Simulation summary

DD-r2SCANH with spin-orbit coupling run on PdCuSbS3 [P212121, no. 19] finished: calculated band gap Eg = 0.9 eV
r2SCAN run on cesium tetrabromozincate [Pnma, no. 62] finished: mass density = 3.99 g/cm³, decomposition energy ΔEd (compound minus competing phases) = -19 meV/atom, cohesive energy = 2.86 eV atom⁻¹
r2SCAN run on scheelite-type dysprosium niobate (remark: 4f moments left out) finished: net magnetization = 0.0 μB per atom
r2SCAN run on RaSi6N8 [Imm2, no. 44] finished: B0 = 174 GPa
r2SCAN run on SnAlNb6 [Pm-3, no. 200], (211) face finished: work function φ = 3.9 eV
r2SCAN+rVV10 run on CuCd2GaTe4 [I-4] finished: ΔEf = -0.4 eV atom⁻¹
r2SCAN run on Mn2La2O3Se2 [I4/mmm, no. 139] finished: mean atomic volume = 18 Å^3/atom
r2SCAN run on Gd4NaS5 [I4/m, no. 87], (001) face finished: specific surface energy = 0.6 J/m^2